DFT results

Formula	Symmetry	System	Theory	Surface energy [J/m2]
SnCaLi	P-6m2, hexagonal	(11-20) facet, 9.7 Å thin film	r²SCAN	0.80